Simulation summary

crystal; symmetry; functional; remark; electron band mass [m0]
tetragonal ordered In₀.₄Ga₀.₆N; I4̄m2; BEEF-vdW; -; 0.05
tetragonal TiSi₄C₅; I4̄; revTPSS; -; 0.91
tetragonal SrAu₂O₂; I4₁/amd; LDA+U; -; 0.09
tetragonal Ta₂RuNiSn₂; I4̄2d; r²SCAN; -; 0.65
monoclinic NaAuSnSe₂; P2/c; r²SCAN; -; 0.33
monoclinic K₂SCl₆; C2/m; PBEsol; doubtful; 0.48
monoclinic ZnInGaZrN₄; Pm; optB88-vdW; -; 0.17
tetragonal ordered Mg₀.₂Cd₀.₈Se; I4̄m2; LDA; -; 0.07
tetragonal ordered Rb₁.₅K₀.₅S; P4̄m2; WC; -; 0.33
GaGeP; P3m1; r2SCAN+SOC; doubtful; 0.17
cubic K₂NaRhF₆; Fm3̄m; LDA; -; 1.72
tetragonal Na₂TlTaSe₄; I4̄2m; PBEsol; -; 0.97